{"formula": "Sr2Ag2PSb", "sg": "P-6m2", "xc": "AM05", "density of states N(E) averaged over approximately EF ± 0.2 eV [states/eV per atom]": 0.050}
{"formula": "Zn3SiGe2C3S3", "sg": "#159", "xc": "PET-OMat-S (machine-learned potential)", "formation enthalpy [eV/atom]": -0.03}
{"formula": "Hf3TiC2S2", "sg": "#164", "case": "+2.4% biaxial strain in the (0001) plane", "xc": "DFT-r2SCAN", "volume [Å3/atom]": 14.7}
{"formula": "Y3MnO", "sg": "#127", "xc": "v2-sregTM", "total magnetic moment per atom [μ_B/atom]": 0.64}